DFT results

| Compound | Space group | experiment | Functional | Remark | Result |
|---|---|---|---|---|---|
| CaLa4O6 | C2/m | - | r2SCAN | - | calculated band gap 0.00 eV |
| tetragonal Na₂Al₂SnAs₄ | P4̄2₁m, No. 113 | - | r2SCAN+rVV10 | - | shear modulus 29 GPa; Young modulus 73 GPa |
| Fe6Sn2B | P-62m | - | r2SCAN | - | average volume per atom 13.2 Å³/atom |
| trigonal NaTaTeO₆ | P312, No. 149 | - | r2SCAN | - | self-trapping energy of the electron polaron 0.28 eV; electron polaron level below the CBM 1.53 eV; E_ST (electron localised on a metal or metalloid) 0.28 eV |
| (010) orthorhombic Ga₉Ge₂BiAs₆ surface | Imm2, No. 44 | - | RPBE | - | RPBE-calculated hydrogen adsorption energy ΔE_H* -0.18 eV; energy of adsorption of OH (GGA-RPBE) 0.03 eV; H adsorption energy minus OH adsorption energy (RPBE) -0.21 eV |
| (0001) trigonal Ta₇WSi₁₆ surface | P3₁21, No. 152 | - | RPBE | - | RPBE-calculated nitrogen adsorption energy ΔE_N* -1.20 eV |
| tetragonal W₁₀Ge₁₀Si₉ | I4/mmm, No. 139 | - | r2SCAN | with spin-orbit coupling | signed distance to the hull of all other phases (positive above) 93 meV per atom |
| rhombohedral Ca₃SiO₅ | R3m, No. 160 | density = 3.139 g/cm³ (hatrurite, 298 K) | r2SCAN | - | D_calc 3.09 g/cm3; cohesive energy (E_coh) 6.04 eV per atom |